First-principles data

- Ga2ZnMgBa (I-4m2), uniaxial [110] strain of +2%: MACE-MPA-0 (machine-learned potential) volume 25 Å³ per atom
- Lu3SeS2 (P-3m1): HISS volume 20 Å³ per atom
- Tl2NaKSi2 (P4mm): PBEsol volume 27 Å³ per atom
- BeCuAgSnTe4 (I-4): PBEsol volume 28 Å³ per atom